Calculations on In<sub>2</sub>SnS (space group I-42d) with PET-OMat-S (machine-learned potential) yield a lowest optical phonon frequency at Γ (imaginary shown as negative) of 32.42 1/cm.
With HSE, we obtain for Sn3InO (space group Pm-3m) (+2% biaxial strain in the (001) plane, other dimensions held) a lowest optical phonon frequency at Γ (imaginary shown as negative) of -230.5 1/cm.